Simulation summary

Compound & Space group & Functional & Mean distance from Te to its nearest neighbour [Å] \\
\hline
ordered CsK0.5Rb0.5Te3 & Cm & HSE06 & 2.769 \\